| formula | space group | functional | computed minimum direct energy gap [eV] | computed Eg (with SOC) [eV] |
|---|---|---|---|---|
| ordered Ge0.4375Si0.5625 | P1, No. 1 | DFT-HSE06 | 1.20 | 1.01 |